Simulation summary

| Formula | System | Method | Minimum Si-Ir distance from the solute [angstrom] | QTAIM charge of the Si solute [e] | Si solute Voronoi volume [Å3] |
|---|---|---|---|---|---|
| Si solute atom in the Σ9 (114)/[1-10] symmetric tilt GB of face-centred cubic Ir | most stable solute configuration, Γ = 1/1.25 atoms/nm² | r2SCAN | 2.43 | 1.28 | 14.7 |